Simulation summary

| Crystal | Case | Method | Remark | ¹⁷O NMR quadrupolar coupling parameter C_Q [MHz] |
|---|---|---|---|---|
| glassy InGaZnO4 | O atom (bonded to 1 In, 1 Ga and 1 Zn at 1.82 to 2.13 Å), pristine structure from quench run 4 | HSE06 on r2SCAN geometries | such values missed their lab check; a learned potential made the glass | 5.37 |